First-principles data

According to HSE06 ΔSCF on r2SCAN+rVV10 geometries, a surface Sn atom (bonded to 6 O; 2.0 Å below the surface's top heavy atom; one of 12 alike) of hydroxylated rutile SnO2(110), with 4.7 terminal OH and 4.7 bridging OH per nm² (remark: its lab check passed, but had no case like this) has an EB(Sn 3d5/2) − EB(substrate Sn 3d5/2) of 0.08 eV.
At the PBEsol ΔSCF on r2SCAN+rVV10 geometries level, a Sn atom (bonded to 4 N, and to O of the surface) of intact adsorbed Sn(NMe2)4 on amorphous HfO₂ surface with OH at an areal density of 6.7 nm⁻² (areal coverage of 0.84 per square nanometer) (remark: not checked against measurements; one small patch, and a learned potential made the glass; at best metastable, as a reacted form is lower; a bond of the surface opens) shows a core-level Sn 3d5/2 binding-energy shift (relative to Sn bonded to 4 N in gaseous Sn(NMe2)4) of -0.49 eV.
At the PBEsol ΔSCF on r2SCAN+rVV10 geometries level, a Sn atom (in Cl3Sn; bonded to 3 Cl, and to Si of the surface) of reacted SnCl4 (split into Cl3Sn (on Si) and Cl (on Si)) on Si(100)-(2×1), with one H on each dimer atom (coverage 0.85 per nm²) (remark: not checked against measurements; other products may be lower) shows a ΔEB(Sn 3d5/2) relative to Sn bound to 4 Cl in SnCl₄(g) of -3.39 eV.
According to RPBE ΔSCF on r2SCAN+rVV10 geometries, a Sn atom (bonded to 2 O and 2 N) of gaseous bis(1-dimethylamino-2-methyl-2-propoxo)tin (Sn(dmamp)2) (isolated gas-phase molecule) has a core-level Sn 3d5/2 binding-energy shift (relative to Sn bonded to 4 C in gaseous SnMe4) of -0.62 eV.
At the PBEsol ΔSCF on r2SCAN+rVV10 geometries level, a Sn atom (in C6H20N3Sn, which has no bond to the surface; bonded to 3 N) of reacted Sn(NMe2)4 (split into C6H20N3Sn (with H2 from the slab, with no bond to the surface) and C2H7N (with H from the slab, with no bond to the surface)) on TiN(111), with a full layer of O in the places of the next N, and H on one O in three (coverage 1.08 per nm²) (remark: not checked against measurements; an idealized termination; other products may be lower; the hole is probably overscreened in this small cell; a charge-transfer final state, so the main line may lie higher) shows a core-level Sn 3d5/2 binding-energy shift (relative to Sn bonded to 4 N in gaseous Sn(NMe2)4, after adding the adsorbate-free surface's work function) of -1.42 eV.
According to r2SCAN ΔSCF on r2SCAN+rVV10 geometries, a Sn atom (bonded to 4 N) of gaseous tetrakis(dimethylamido)tin (Sn(NMe2)4) (isolated gas-phase molecule) has a core-level Sn 3d5/2 binding-energy shift (relative to Sn bonded to 4 C in gaseous SnMe4) of 0.20 eV, an initial-state part of the Sn 3d5/2 shift (relative to Sn bonded to 4 C in gaseous SnMe4) of 0.43 eV and a final-state (screening) part of the Sn 3d5/2 shift (relative to Sn bonded to 4 C in gaseous SnMe4) of -0.23 eV.
At the RPBE ΔSCF on r2SCAN+rVV10 geometries level, a Sn atom (bonded to 4 Cl) of gaseous tin tetrachloride (SnCl4) (isolated gas-phase molecule) shows a core-level Sn 3d5/2 binding-energy shift (relative to Sn bonded to 4 C in gaseous SnMe4) of 3.55 eV.
At the HSE06 ΔSCF on r2SCAN+rVV10 geometries level, a Sn atom (bonded to 2 Cl) of gaseous tin dichloride (SnCl2) (isolated gas-phase molecule) shows a core-level Sn 3d5/2 binding-energy shift (relative to Sn bonded to 4 C in gaseous SnMe4) of 3.06 eV.
According to PBEsol ΔSCF on r2SCAN+rVV10 geometries, a Sn atom (in C4H12N2Sn; bonded to 2 N, and to O of the surface) of the adsorbed product of the step O-Sn(NMe2)3* + H → O-Sn(NMe2)2* + HNMe2 (earlier: Sn(NMe2)4 binds at O-H and loses NMe2 as HNMe2) on silanol-terminated SiO₂ (α-cristobalite, (101) face) with 4.9 single ≡Si–OH sites per nm² (areal coverage of 0.61 per square nanometer) (remark: not checked against measurements; the product may have lower forms) has a core-level Sn 3d5/2 binding-energy shift (relative to Sn bonded to 4 N in gaseous Sn(NMe2)4) of 0.45 eV.
According to PBEsol ΔSCF on r2SCAN+rVV10 geometries, a Sn atom (bonded to 3 Cu of the surface) of reacted SnI4 (split into I2Sn (on Cu) and 2 × I (on Cu)) on pristine copper (111) substrate (areal coverage of 1.14 per square nanometer) (remark: not checked against measurements; other products may be lower) has an EB(Sn 3d5/2) + Φ(adsorbate-free surface) − EB(Sn 3d5/2 of Sn bonded to 4 I in gas-phase SnI₄) of -3.15 eV.
According to r2SCAN ΔSCF on r2SCAN+rVV10 geometries, a Sn atom (bonded to 4 N, and to O of the surface) of intact adsorbed Sn(NMe2)4 on amorphous InGaZnO₄ surface with OH at an areal density of 6.9 nm⁻² (areal coverage of 0.86 per square nanometer) (remark: not checked against measurements; one small patch, and a learned potential made the glass; the surface is metastable, as it has a lower form; at best metastable, as a reacted form is lower) has a core-level Sn 3d5/2 binding-energy shift (relative to Sn bonded to 4 N in gaseous Sn(NMe2)4) of 0.36 eV, an initial-state part of the Sn 3d5/2 shift (relative to Sn bonded to 4 N in gaseous Sn(NMe2)4) of 1.33 eV and a final-state (screening) part of the Sn 3d5/2 shift (relative to Sn bonded to 4 N in gaseous Sn(NMe2)4) of -0.97 eV.
At the RPBE ΔSCF on r2SCAN+rVV10 geometries level, a Sn atom (bonded to 4 N, and to 2 Mo of the surface) of intact adsorbed Sn(NMe2)4 on pristine molybdenum (110) substrate (areal coverage of 0.89 per square nanometer) (remark: not checked against measurements; at best metastable, as a reacted form is lower) shows a core-level Sn 3d5/2 binding-energy shift (relative to Sn bonded to 4 N in gaseous Sn(NMe2)4, after adding the adsorbate-free surface's work function) of -1.45 eV.
According to HSE06 ΔSCF on r2SCAN+rVV10 geometries, a Sn atom (in C6H18N3Sn; bonded to 3 N, and to 2 O of the surface) of the adsorbed product of the step O-H* + Sn(NMe2)4 → O-Sn(NMe2)3* + HNMe2 on hydroxylated wurtzite ZnO(0001) with a bridging OH density of 5.6 × 10¹⁴ cm⁻² (areal coverage of 0.92 per square nanometer) (remark: not checked against measurements; the slab has an unscreened polarization field; the product may have lower forms) has a core-level Sn 3d5/2 binding-energy shift (relative to Sn bonded to 4 N in gaseous Sn(NMe2)4) of -2.28 eV.
At the PBEsol ΔSCF on r2SCAN+rVV10 geometries level, a Sn atom (bonded to 4 O) of gaseous bis(acetylacetonato)tin (Sn(acac)2) (isolated molecule) shows a core-level Sn 3d5/2 binding-energy shift (relative to Sn bonded to 4 C in gaseous SnMe4) of 0.59 eV.
According to r2SCAN ΔSCF on r2SCAN+rVV10 geometries, a Sn atom (in C2H6NSn; bonded to N, and to Si of the surface) of reacted Sn(NMe2)4 (split into C2H6NSn (on Si and Ti), 2 × C2H6N (on Ti) and C2H6N (on Si)) on clean C54-TiSi₂(001) (areal coverage of 0.64 per square nanometer) (remark: not checked against measurements; the thin slab distorts; the surface is metastable, as it has a lower form; other products may be lower) has a core-level Sn 3d5/2 binding-energy shift (relative to Sn bonded to 4 N in gaseous Sn(NMe2)4, after adding the adsorbate-free surface's work function) of -2.22 eV, an initial-state part of the Sn 3d5/2 shift (relative to Sn bonded to 4 N in gaseous Sn(NMe2)4, after adding the adsorbate-free surface's work function) of 0.10 eV and a final-state (screening) part of the Sn 3d5/2 shift (relative to Sn bonded to 4 N in gaseous Sn(NMe2)4, after adding the adsorbate-free surface's work function) of -2.32 eV.
According to HSE06 ΔSCF on r2SCAN+rVV10 geometries, a Sn atom (bonded to 4 N) of gaseous tetrakis(ethylmethylamido)tin (Sn(NEtMe)4) (isolated gas-phase molecule) has a core-level Sn 3d5/2 binding-energy shift (relative to Sn bonded to 4 C in gaseous SnMe4) of 0.22 eV.